Within r2SCAN+U, scheelite-type ErCrO4 (element: Li) (remark: 4f levels left out) is found to have an average Li binding energy at interstitial sites of 2.69 eV atom⁻¹, an average Li insertion potential vs. Li metal of 2.69 V, a volumetric strain ΔV/V0 due to filling with Li of 21.2 %, a lithium uptake in atoms per formula unit of 2 and a ΔE vs. competing phases (Li-filled host) of 82 meV per atom.

Within r2SCAN+rVV10, Cs2RbCl3 (cesium rubidium chloride) (Immm, No. 71) is found to have a computed band-gap energy of 5.41 eV.

Ta3Mo3BP2 (P-62m, No. 189) was studied in r2SCAN, where its computed band-gap energy equals 0.00 eV.

Within HSE06, AlB2AsO6 (C2, No. 5) is found to have a computed band-gap energy of 6.35 eV.

Within HSE06, Mg3CdS4 (P-43m) is found to have a computed direct band gap of 3.81 eV.

Within r2SCAN+U, MnRuO4 (manganese ruthenium oxide) (P2/c, No. 13) is found to have a volume of 9.9 Å^3/atom.

YbOBr (Pmmn, No. 59) was studied in the free ion's multiplets, where its μ_eff (free f ion, 300 K) equals 4.5 μ_B.

Within r2SCAN, LiLaFeTe3 (lithium lanthanum iron telluride) (Cmcm, No. 63) is found to have a volume of 26.3 Å^3/atom.